Calculated properties

In₂CoNiSb₂ (112̄0) (space group R3m), slab thickness = 8.7 Å; HSE12; electron work function 4.6 eV